crystal & symmetry & system & functional & remark & E$_{form}$ [eV] \\
\hline
Mg$_4$LaGa$_3$ intermetallic & #123 & neutral Ga on the Mg site (Ga$_\text{Mg}$), 32-atom supercell, referenced to the pure elements & OFR2 & doubtful: it includes the strain energy of another functional's geometry & 0.02 \\
NbWIr$_2$ intermetallic & #47 & neutral Ir on the W site (Ir$_\text{W}$), 32-atom supercell, referenced to the pure elements & PBEsol & - & -0.14 \\